Simulation summary

We ran r2SCAN ΔSCF on an O atom (neighbours Zn at 1.91 Å (which has 4 O), Zn at 1.95 Å (3 O), Zn at 2.04 Å (4 O), Zn at 2.07 Å (4 O); 2.75 Å from the defect) at an O vacancy with one H 2.2 Å away (charge -1; as H on metal; the missing O was bonded to 2 Ga and 2 Zn; the metals nearest to the vacant site are Ga at 1.4 Å, Ga at 1.6 Å, Zn at 2.1 Å, Zn at 2.6 Å and Zn at 2.7 Å) in amorphous ternary oxide containing gallium and zinc in a mole ratio of 1 to 1 (remark: not checked against measurements; a learned potential made the glass; metals trap two of the electrons; without the cell's charged background, about 0.2 eV higher per unit of positive charge) and found that its core-electron binding energy shift ΔCEBE of O 1s from the O mean in the defect-free film is -0.71 eV.
We ran ωB97M-V/SMD//B3LYP-D4 on Si(SiH3)3-NHSiH3 in water (reactant, before attack at the bond written as a dash) and found that its Si–N(leaving group) Wiberg bond index is 0.82, its IAO-derived charge of the silicon center is 0.42 e, its intrinsic atomic orbital (IAO) charge of the departing nitrogen is -1.16 e, its highest occupied MO energy is -8.790 eV and its energy of the lowest unoccupied molecular orbital (which may be diffuse) is 0.885 eV.
When an O vacancy holding two H (charge 0) in InGaZnO4 in a low-density amorphous state at 4.75 g/cm³ is calculated with DFT-r2SCAN (remark: not checked against measurements; a learned potential made the glass; with the core hole its sign may differ; some sites include a lasting rearrangement of the glass), the initial-state ΔE_B(O 1s) (mean for the defect's O neighbors within 4 Å, referenced to the same atoms in the defect-free cell, averaged over 10 sites) is 0.01 eV, the initial-state O 1s binding energy shift (averaged over O atoms within 4 Å of the defect, relative to the same atoms in the defect-free structure, minimum of 10 sites) is -0.13 eV, the initial-state O 1s core-electron binding energy shift (ΔCEBE) from the same atoms in the defect-free host, averaged over O within 4 Å of the defect, maximum of 10 sites sampled is 0.11 eV and the site-to-site 1σ variation in the initial-state O 1s CLS for 10 sites, each an average over O within 4 Å of the defect, relative to the same atoms without the defect is 0.07 eV.
We ran TASK on r2SCAN+rVV10 geometries on a slab of hexagonal wurtzite AlN(0001) in contact on both sides with the (0001) surface of short-circuited ruthenium electrodes (8 cation planes thick, hcp Ru strained to fit the film, abrupt single-domain model, with 1/3 N removed for each outermost cation at its top interface, polarized away from the top interface) (remark: not checked against measurements) and found that its internal electric field along the film normal (positive along the polarization) is 4.8 MV/cm.
When the SiO2/4H-SiC(1-100) interface with one nearby Si atom replaced by C (interface 1, depth 5.8 Å into a-SiO2, 4 oxygen neighbors) is calculated with TASK (remark: one site in one model; shallow levels aren't counted; includes a wider rearrangement of the stack), the thermodynamically stable charge state over the entire 4H-SiC band gap is 0.00 e.
When the reaction CH3CH2OH* → CH3CHOH* + H* on Ru(0001) precovered with 4.9 C2H5 per nm² (1.02 nm² cell) is calculated with optB88-vdW//rev-vdW-DF2 (remark: the same calculation in rev-vdW-DF2 missed its lab check on clean surfaces' barriers; the layer has a lower arrangement that the search missed; the barrier may be too high, as the path starts above the reactants' lowest state; the search may have missed a lower arrangement of the layer), the activation barrier relative to the adsorbed reactant is 1.13 eV, the activation barrier for the back reaction starting from separately adsorbed products is 0.81 eV, the transition-state level on the energy profile, with the gas-phase reactant as zero is 0.43 eV and the change in apparent activation energy relative to the clean surface, both measured from the gas phase is 0.56 eV.
When an O atom (bonded to 1 In and 2 Zn; 3.40 Å from the defect) at an O vacancy (charge +2; the missing O was bonded to 2 In and 1 Ga; nearest metals Ga at 2.0 Å, In at 2.2 Å, In at 2.5 Å, Ga at 3.3 Å and Zn at 3.6 Å) in amorphous In-Ga-Zn-O (In:Ga:Zn = 2:1:2) is calculated with DFT-r2SCAN (remark: not checked against measurements; a learned potential made the glass; includes a lasting rearrangement of the glass; without the cell's charged background, about 0.2 eV higher per unit of positive charge; with the core hole its sign may differ), the O 1s binding energy shift without final-state effects, relative to the O average in the defect-free film is -0.73 eV and the ΔE_B(O 1s, initial state) with respect to the same site in the defect-free cell is 0.04 eV.
When [Hf(C2H4NO2)2(OH)4]²⁻ dissolved in water (pentagonal bipyramidal, singlet, ligand bound by 2 amine N and 1 carboxyl O; ligand, in any protonation state: glycinate) is calculated with B3LYP-D4/C-PCM with no outer waters, the r(Hf–O_carboxyl) is 2.317 Å, the d_min(Hf–Namine) is 2.438 Å, the longest Hf–N_amine bond length is 2.452 Å, the shortest Hf–O(hydroxide) distance is 2.076 Å and the largest Hf–O(hydroxido) bond distance is 2.102 Å.
When the reaction ScCp3* → ScCp2* + (Cp)* on Al/Sc-terminated Al3Sc(111) precovered with 2.5 CH3CH(CH2)CH3 per nm² (periodic surface cell of 2.03 square nanometres) is calculated with harmonic transition-state theory on rev-vdW-DF2 (remark: this method missed its lab check on clean surfaces' barriers; the barrier may be too high, as the path starts above the reactants' lowest state; only an estimate, as no saddle converged; may be too fast, as any rise to the separated fragments isn't counted), the log10(k_1/s⁻¹), forward step, T = 200 °C is 5.4, the log10(k_1/s⁻¹), forward step, T = 300 °C is 6.6 and the log10(k_1/s⁻¹), forward step, T = 400 °C is 7.5.
We ran DFT-r2SCAN on the H-Si pair (H_{i}–Si_{Zn}) in wurtzite ZnO (total magnetic moment 1 μB for q = +2 and 0 μB for q = +1) (remark: one charge is never the lowest (negative U); the pair isn't bound at some charges; such energies were too low in their lab check) and found that its vertical emission energy for radiative electron capture at charge state +2 is 0.10 eV and its vertical photoionization energy for hole emission from charge state +2 is 1.16 eV.
We ran r2SCAN+rVV10 on a neutral Si atom on In's site in clean InAs(111)B-(2×2) surface (1.92 nm² simulation cell) (remark: this method missed its lab check) and found that its 6th-to-2nd-layer segregation energy, negative when segregation is favoured is -0.34 eV and its layer-6-to-layer-4 segregation energy, negative values favour segregation is 0.13 eV.
When the carbon-depositing step CCH2CHCCCHCHC* → CH2CHCCCHCHC* + C* on the (100) face of iridium is calculated with rev-vdW-DF2 (remark: not checked against measurements), the reaction energy with each species adsorbed separately is -0.33 eV.
When the second intermediate of the Si(GeH3)2(OH)–GeH3 cluster (modelling SiGe) during aqueous cleavage of its Si–Ge bond by HF2⁻ with NH4⁺ (3 further explicit waters, etchant at 1 mol/L, its parts already together, associative path; at this point: with the bond broken and a new group on the center) is calculated with B3LYP-D4/C-PCM, the interatomic distance r(Si-Ge) for the bond to the departing group is 4.405 Å, the d(Si–F) of the new bond is 1.644 Å and the angle between the newly formed bond and the leaving-group bond is 94 deg.
When monoclinic Hf0.5Zr0.5O2, space group P21/c, with Sr on 6.25% and Nb on 12.5% of cation sites (0 GPa, Hf13Zr13Nb4Sr2O64 quasirandom supercell, single configuration) is calculated with DFT (LDA), the mean static dielectric constant at fixed strain is 20.1, the lowest principal static dielectric constant at constant strain is 16.0, the intermediate principal component of the static permittivity tensor (clamped) is 21.2 and the largest principal low-frequency dielectric constant, clamped (fixed strain) is 22.9.
We ran r2SCAN+rVV10//rev-vdW-DF2 on the reaction CH3CH2OH* → CH2CH2OH* + H* on Rh(111) precovered with 1.9 (Cp) per nm² (1.57 nm² cell) (remark: not checked against measurements; the slab's lower magnetic state isn't used) and found that its reaction energy with each species adsorbed separately is -0.12 eV.
When an O atom (bonded to 3 Ga; 3.19 Å from the defect) (the higher in coupling of 2 such) at interstitial H (charge -1; as a hydroxyl; nearest metals Ga at 2.4 Å, Ga at 2.5 Å, Ga at 2.6 Å, Ga at 2.6 Å and Ga at 2.9 Å) in Ga2O3 (amorphous) is calculated with DFT-r2SCAN (remark: such values missed their lab check; a learned potential made the glass; metals trap two of the electrons; includes a lasting rearrangement of the glass), the ¹⁷O quadrupolar coupling constant C_Q is 3.89 MHz and the EFG tensor asymmetry is 0.54.
We ran rev-vdW-DF2 on the reaction Ru(acac)3(g) + 2 AlH(CH3)2(g) → RuAl(s) + AlH2(acac)(g) + 2 CHCCCH(g) + 4 CO(g) + 7 H2(g) + 2 CH4(g) (acac: acetylacetonate) (remark: this method missed its lab check, putting depositions too far uphill) and found that its electronic reaction energy ΔE_r is 11.04 eV, its Gibbs free energy of reaction at 200 °C and 1 bar partial pressure of each gas is 0.86 eV, its Gibbs free energy of reaction at 300 °C and 1 bar partial pressure of each gas is -0.88 eV and its Gibbs free energy of reaction at 400 °C and 1 bar partial pressure of each gas is -2.63 eV.
We ran BEEF-vdW on rev-vdW-DF2 geometries on an ordered monolayer of the phosphonic acid C12H27O3P (R-PO(OH)2 → RPO3H* + H*, R = dodecyl, H* on a surface anion) on bare rutile GeO2(110) (remark: not checked against measurements; sensitive to the slab's thickness; a small difference, which magnifies errors) and found that its differential reaction energy per molecule from 2.80 to 3.74 molecules/nm² (negative = favorable) is -1.1 eV.
When one NH3 molecule in amorphous SiO_x network with stoichiometry x = 1.5 (represented by Si44O66) (most favorable site in one cell, center to nearest glass atom 2.47 Å before insertion, shortest contact after insertion 2.18 Å for N–Si, no thermal motion) is calculated with r2SCAN+rVV10 (remark: the glass is a bond-switching model), the largest harmonic wavenumber of the guest species with the host immobilized is 3520 cm^-1, the 2nd highest harmonic frequency of the guest (host atoms fixed) is 3510 cm^-1, the 3rd highest harmonic frequency of the guest (host atoms fixed) is 3400 cm^-1, the 4th highest harmonic vibrational wavenumber of the guest in the rigid glass is 1630 cm^-1, the 5th highest harmonic vibrational wavenumber of the guest in the rigid glass is 1620 cm^-1 and the 6th highest harmonic vibrational wavenumber of the guest in the rigid glass is 1260 cm^-1.
When the reaction Ti(CH3)2Cp2* → Ti(CH3)2(Cp)* + (Cp)* on Si-terminated C54-TiSi2(111) precovered with 5.5 I per nm² (periodic surface cell of 1.82 square nanometres) is calculated with rev-vdW-DF2 (remark: DFT didn't follow the whole path), the d_TS(Ti-C), breaking bond is 3.06 Å, the rigid-slab imaginary frequency at the first-order saddle point, given as a positive number is 38 cm^-1, the net QTAIM charge on the adsorbate in the transition state is -0.04 e and the E_ZPE(TS) − E_ZPE(IS) is -0.08 eV.
We ran rev-vdW-DF2 on the band of the antisymmetric C-H stretch of CH2 bonded to C and three Mo (one mode per cell) at the reacting site before the step Et* + H* → C2H6 (earlier: C2H6 dissociates at a bond to H) on adsorbate-free Mo(110) (slab model with a cell area of 1.1 nm²) (remark: such values missed their lab check in r2SCAN+rVV10) and found that its harmonic vibrational frequency is 2600 cm^-1.
When CCHCC* → CCHC* + C* on an Si-terminated (210) surface of HfSi, with the axis convention b < c < a is calculated with r2SCAN+rVV10//rev-vdW-DF2 (remark: the same calculation in rev-vdW-DF2 missed its lab check), the activation barrier relative to the adsorbed reactant is 1.33 eV.
When an antipolar o-ZrO2 (001) film (Pbca, freestanding, 6 cation layers thick) (orientation given for a 10.1 × 5.3 × 5.1 Å bulk cell, uncapped, lanthanum doping in the outermost cation plane, 2 La in place of Zr with 1 oxygen vacancy per 53 Å² cell) is calculated with one-shot HSE06 on r2SCAN+rVV10 orbitals and geometries (remark: not checked against measurements; the k-mesh can miss a band edge), the ionization energy of the surface near the dopants is 6.49 eV, the IP (far surface) is 7.74 eV, the EA (surface nearest the dopants) is 1.93 eV, the depth of the conduction band minimum below the vacuum level of the far face is 3.17 eV and the calculated bandgap (counting any surface states) is 4.6 eV.
We ran DFT-r2SCAN on B on Be's site in wurtzite BeO (P63mc) (charge +1, C3v symmetry, atom: the defect's B, with 4 O as neighbours) and found that its on-site IFC along the stiffest principal axis (rest of the lattice fixed) is 28.4 eV/Å², its self-force constant along the middle principal axis with the rest of the lattice frozen is 28.4 eV/Å² and its on-site force constant along the softest direction (all other atoms fixed) is 27.3 eV/Å².
When the reaction Al(dmap)I* → AlI* + dmap* on Al/Cu-terminated η2-CuAl(001) (axes b < c < a) (dmap: 1-dimethylamino-2-propoxide) is calculated with rev-vdW-DF2 (remark: DFT didn't follow the whole path), the d_TS(Al-O), breaking bond is 3.11 Å, the rigid-slab imaginary frequency at the first-order saddle point, given as a positive number is 37 cm^-1, the net QTAIM charge on the adsorbate in the transition state is -1.27 e and the E_ZPE(TS) − E_ZPE(IS) is -0.03 eV.
We ran HSE06 on r2SCAN geometries on a Ga atom (bonded to 4 O; to 5 O without the defect; 2.51 Å from the defect) at an O vacancy with one H 2.6 Å away (charge -1; as H on metal; the missing O was bonded to 3 In and 1 Ga; the metals nearest to the vacant site are In at 1.7 Å, Ga at 2.2 Å, In at 2.2 Å, Ga at 2.5 Å and Ga at 3.5 Å) in amorphous ternary oxide containing indium and gallium in a mole ratio of 2 to 1 (remark: such values missed their lab check; a learned potential made the glass; metals trap two of the electrons, and in HSE06 such forms are almost never as stable as charge +1) and found that its ⁷¹Ga quadrupolar coupling constant C_Q is -26.1 MHz.
We ran binary-encounter-Bethe (BEB) theory on G0W0 levels//ωB97X-D3(BJ) on gaseous SnBr3I (name: tribromoiodotin) (remark: not checked against measurements) and found that its total EI cross section (12 eV) is 1.13 Å², its total EI cross section (15 eV) is 5.09 Å², its total EI cross section (20 eV) is 10.8 Å², its total EI cross section (30 eV) is 17.4 Å², its total EI cross section (50 eV) is 21.3 Å² and its total EI cross section (70 eV) is 21.2 Å².
When wet-chemical oxidation of the Si-H bond in SiF3-H with an aqueous H2SO5 solution (3 more explicit waters, c(etchant) = 1 mol/L, etchant preassembled, oxidation in multiple steps) is calculated with ωB97M-V/C-PCM//B3LYP-D4 (remark: this method missed its lab check; the change with temperature is unreliable), the log₁₀(k_TST/s⁻¹) per bond (80 °C, [preassociated etchant] = 1 M) is -5.9 and the log₁₀(k_TST/s⁻¹) per bond (130 °C, [preassociated etchant] = 1 M) is -4.7.
When an O atom (bonded to 4 Hf at 2.07 to 2.34 Å; 2.4 Å from the defect's centre; 6.1 Å into the amorphous HfO2 from the other interface) at an O vacancy (charge 0; 6.2 Å into the amorphous HfO2 from the interface) in a stack of HfO2 (amorphous) on WS2 (monolayer) is calculated with HSE06 ΔSCF on HSE06+D3(BJ) geometries (remark: atoms' shifts narrowly missed their lab check; one small model of the interface), the core-level shift (CLS) of O 1s from its mean binding energy inside the pristine (defect-free) amorphous HfO2 is 0.28 eV.
When Si on B's site next to interstitial H in BN (F-43m) (charge 0, C3v symmetry, local vibrational mode: the highest of 2, mainly a stretch of Si-H) is calculated with RPBE at r2SCAN's lattice, the harmonic frequency is 2632 cm^-1.
When the CH3CH(CH3)OH adsorbate on Pt(111) is calculated with rev-vdW-DF2 (remark: this method missed its lab check on binding energies), the free energy of adsorption with harmonic vibrational contributions at 200 °C and 10 Pa is 0.48 eV, the free energy of adsorption with harmonic vibrational contributions at 300 °C and 10 Pa is 0.72 eV and the free energy of adsorption with harmonic vibrational contributions at 400 °C and 10 Pa is 0.96 eV.
We ran DFT-r2SCAN on Co substituting for Si at the (011) twin boundary in MnP-type NiSi (most stable site, one solute atom per 0.66 nm²) and found that its d_min(Co-Ni) at the Co solute is 2.40 Å, its d_min(Co-Si) at the Co solute is 2.47 Å, its Bader partial charge of the Co impurity atom is 0.24 e, its local magnetic moment of the Co solute from Hirshfeld analysis is 1.88 μ_B and its Voronoi cell volume of the Co solute is 13.1 Å3.